| crystal | system | functional | remark | H-H separation at the saddle point (bond formed in the reaction) [angstrom] | dTS(As–N) of the bond formed in the reaction [angstrom] | dTS(N–H) of the bond cleaved in the reaction [angstrom] | dTS(As–H) of the bond cleaved in the reaction [angstrom] | TS imaginary frequency (lower bound) [1/cm] |
|---|---|---|---|---|---|---|---|---|
| a-Si2N2O (NH2: 1.7 nm⁻², OH: 3.4 nm⁻², NH: 3.4 nm⁻²) | reaction N-H* + AsH3 → N-AsH2* + H2, 1.18 nm² surface unit cell | r²SCAN+rVV10 | one patch of a glass that a learned potential made; the slab has a lower form | 1.94 | 2.07 | 1.03 | 1.96 | 91 |